DFT results

| crystal | space group | case | functional | net spin moment [μB/atom] | observed |
|---|---|---|---|---|---|
| layered Li2MnO3 | C2/m | -1.6% uniaxial strain along [010] | PBE+U | 0.00 | - |
| tetrataenite (FeNi) | - | +0.75% uniaxial strain along [001] | DFT (PBE) | 1.65 | unstrained Fe0.5Ni0.5 (alloy, Fm-3m): saturation moment per atom = 1.56 μB (single crystal, 300 K, disordered, volume magnetization) |
| GaNi2Ru | Fm-3m | at 8 GPa | DFT (PBEsol) | 0.27 | - |
| Co4AgCu3 | I4/mmm | +1.6% uniaxial strain along [001] | DFT-LDA | 0.89 | - |